First-principles data

When TlMo6Se8 (space group R-3) (r2SCAN structure) is calculated with r²SCAN, the specific Sharvin conductance, (0001) plane is 0.169 ×10¹⁵ S/m², the specific Sharvin conductance, (10-10) plane is 0.150 ×10¹⁵ S/m², the specific Sharvin conductance, (11-20) plane is 0.149 ×10¹⁵ S/m² and the specific Sharvin conductance, (10-11) plane is 0.152 ×10¹⁵ S/m². We ran RPBE on r2SCAN geometries on the (111) extrinsic stacking fault in Pb (space group Fm-3m, #225) (remark: not checked against measurements) and found that its fault energy per unit area is 50.4 mJ/m². When a vacancy of Si in zinc-blende SiGe (space group F-43m) (an ordered alloy, net spin 2 μB at charge -2 and 1 μB at charge -3) is calculated with r²SCAN (remark: the spin is unsure; one charge would lose its carrier to a band; such values missed their lab check), the Franck–Condon relaxation energy in charge state -2 after a vertical transition from charge state -3 is 0.08 eV, the S (q = -2, from the q = -3 geometry) is 6.1, the accepting-mode phonon energy ħΩ for charge state -2, along the -2/-3 configuration coordinate is 13 meV, the Franck–Condon relaxation energy in charge state -3 after a vertical transition from charge state -2 is 0.07 eV, the S (q = -3, from the q = -2 geometry) is 4.5 and the accepting-mode phonon energy ħΩ for charge state -3, along the -2/-3 configuration coordinate is 14 meV. We ran HSE06 on r2SCAN geometries on a Zn atom (bonded to 4 O; 3.55 Å from the defect) at an O vacancy (charge 0; the missing O was bonded to 2 Ga and 1 Zn; nearest metals Ga at 1.5 Å, Ga at 1.6 Å, Zn at 2.0 Å, Zn at 2.7 Å and Zn at 3.6 Å) in a-Ga-Zn-O (cation ratio Ga:Zn = 1:2) (remark: such values missed their lab check; a learned potential made the glass) and found that its C_Q (e²qQ/h) of ⁶⁷Zn is -21.8 MHz.